Calculated properties

Q: What does optB86b-vdW give for MoNb3Ta2W6 (Immm, No. 71) (under 4.5 GPa pressure)?
A: The density of states within about 0.4 eV of the Fermi level is 0.565 states/eV per atom.

Q: What does r²SCAN give for Ge2Ni3Zr (P6_3/mmc, No. 194)?
A: The density of states within about 0.4 eV of the Fermi level is 0.599 states/eV per atom.

Q: What does MS-PBEl give for MoO5Sb (C2/c, No. 15) (under 4 GPa pressure)?
A: The density of states within about 0.4 eV of the Fermi level is 0.151 states/eV per atom.

Q: What does GGA-PBEsol give for Au5Cu5Sn2 (P2, No. 3) (under 7.5 GPa pressure)?
A: The density of states within about 0.4 eV of the Fermi level is 0.281 states/eV per atom.

Q: What does GFN1-xTB (tight binding) give for C3Ge10Si (Imm2, No. 44)?
A: The density of states within about 0.4 eV of the Fermi level is 0.190 states/eV per atom.

Q: What does vdW-DF3-opt1 give for CGe5Si5Zr (P3m1, No. 156)?
A: The density of states within about 0.4 eV of the Fermi level is 0.459 states/eV per atom.

Q: What does HSE06+D3(BJ) give for Nb2S7Ta2Te (Pm, No. 6)?
A: The density of states within about 0.4 eV of the Fermi level is 0.429 states/eV per atom.

Task: estimate the GGA-PBEsol result for Ge2LaMnPt (I-4m2, No. 119) ((001) in-plane biaxial strain of -3%).
Answer: density of states within about 0.4 eV of the Fermi level 0.749 states/eV per atom, largest spin moment on one atom 3.107 μB, energy relative to the unstrained cell 18.13 meV/atom and mean in-plane stress, positive in tension -4.907 GPa

Task: estimate the HSE result for Al5As4Ga3P4 (P1, No. 1).
Answer: density of states within about 0.4 eV of the Fermi level 0.217 states/eV per atom

Q: What does GGA-PBEsol give for CoFe3Ni7Pt (Pmm2, No. 25)?
A: The density of states within about 0.4 eV of the Fermi level is 0.844 states/eV per atom, the spin polarisation near the Fermi level is -54.47 % and the largest spin moment on one atom is 2.908 μB.

Q: What does DFT-LDA give for o-B3Ni4 (under 6 GPa pressure)?
A: The density of states within about 0.4 eV of the Fermi level is 0.339 states/eV per atom.

Task: estimate the r²SCAN result for Sr2RuMnO6 (P4/mbm) (remark: doubtful).
Answer: density of states within about 0.4 eV of the Fermi level 0.207 states/eV per atom and spin polarisation near the Fermi level -28.35 %